First-principles data

At the transition-state theory on HSE06-D3(BJ)//r2SCAN+rVV10 level, the reaction RuCpEt(CO)2 → Ru(C5H5)Et(CO)* + CO (RuCpEt(CO)2 = dicarbonyl(cyclopentadienyl)(ethyl)ruthenium) at a full inhibitor layer of (dimethylamino)trimethylsilane (bound by SiMe3(NMe2) + H* → SiC3H9* + C2H7N; 2.8 per nm²) on a-SiO2 with a surface OH coverage of 4.1 per nm² (10 Pa gas pressure, 1.45 nm² cell) (remark: not checked against measurements; from a constrained structure, not a true saddle; one patch of a glass that a learned potential made; the final products' energy is unknown; the slab has a lower form; with estimated vibrations) shows a log10 of the net turnover frequency in s⁻¹ at 150 °C, neglecting competing reactions of -51.4, a log10 of the net turnover frequency in s⁻¹ at 250 °C, neglecting competing reactions of -41.8 and a log10 of the net turnover frequency in s⁻¹ at 350 °C, neglecting competing reactions of -35.2.

At the transition-state theory on optB88-vdW//r2SCAN+rVV10 level, the reaction [C2H5S]* + HfCl4 → Cl* + [C2H5S]HfCl3 at a full inhibitor layer of diethyl disulfide (bound by Et2S2 → 2 C2H5S*; 2.5 per nm²) on Ru(0001) (clean surface) (10 Pa gas pressure, 1.57 nm² cell) (remark: not checked against measurements; no saddle was found; the products lie above the transition state; with estimated vibrations) shows a log10 of the net turnover frequency in s⁻¹ at 150 °C, neglecting competing reactions of -7.5, a log10 of the net turnover frequency in s⁻¹ at 250 °C, neglecting competing reactions of -4.9 and a log10 of the net turnover frequency in s⁻¹ at 350 °C, neglecting competing reactions of -3.2.

According to transition-state theory on optB88-vdW//r2SCAN+rVV10, the reaction N-H* + Ru(EtCp)2 → N-Ru(EtCp)* + EtCpH (Ru(EtCp)2 = bis(ethylcyclopentadienyl)ruthenium) at a full inhibitor layer of 2,2,6,6-tetramethyl-3,5-heptanedione (enol) (bound by Hthd + NH2* → C11H19O2* + NH3; 1.7 per nm²) on amorphous Si3N4 with 4.3 NH2 and 4.3 NH per nm² (1.16 nm² cell, gas at 10 Pa) (remark: not checked against measurements; from a constrained structure, not a true saddle; its edge-sharing tetrahedra may be unusually reactive; one patch of a glass that a learned potential made; the final products' energy is unknown; the slab has a lower form; with estimated vibrations) has a log10 of the net turnover frequency in s⁻¹ at 150 °C, neglecting competing reactions of -87.6, a log10 of the net turnover frequency in s⁻¹ at 250 °C, neglecting competing reactions of -71.1 and a log10 of the net turnover frequency in s⁻¹ at 350 °C, neglecting competing reactions of -59.9.

According to transition-state theory on rev-vdW-DF2//r2SCAN+rVV10, the reaction SiMe3(NEt2) → SiMe3* + NEt2* (SiMe3(NEt2) = (diethylamino)trimethylsilane) on a-HfO2 with a surface OH coverage of 6.7 per nm² (10 Pa gas pressure, 1.19 nm² cell) (remark: this method missed its lab check on sticking probabilities; a product has no bond to the surface, and might desorb; one patch of a glass that a learned potential made; the product can fall back, so it assumes a further step that takes 1 s; with estimated vibrations) has a log10 of the net turnover frequency in s⁻¹ at 150 °C, neglecting competing reactions of -15.3, a log10 of the net turnover frequency in s⁻¹ at 250 °C, neglecting competing reactions of -14.5, a log10 of the net turnover frequency in s⁻¹ at 350 °C, neglecting competing reactions of -14.9 and a log10 of the net turnover frequency in s⁻¹ at 450 °C, neglecting competing reactions of -15.2.